Simulation summary

According to HSE06 on r2SCAN+rVV10 geometries, a free-standing (110) film of 3 cation layers cut from tetragonal (P42/nmc) ZrO2 (indexed on a 3.6 × 3.6 × 5.2 Å cell, bare) (remark: not checked against measurements) has an energy of the parent bulk crystal relative to the bulk monoclinic (P21/c) phase of 95.3 meV per cation.